Calculated properties

1. Ru-Ag-Zn compound RuAgZn₂ [P4/mmm]: HSE06 mean atomic volume 14.3 Å^3/atom
2. BaCdOSe [P6₃mc], (0001) plane strained biaxially by +1.5%: r2SCAN+D4 total (electronic + ionic) dielectric constant 11.3
3. L12 Pt3Sn [Pm-3m]: BEEF-vdW (remark: without LO-TO splitting) highest phonon wavenumber at q = 0 (without LO–TO splitting) 159 cm^-1
4. magnesium cadmium oxide Mg₂CdO₃ [P3̄m1], at a pressure of 6 GPa: r2SCAN+rVV10 mean atomic volume 10.1 Å^3/atom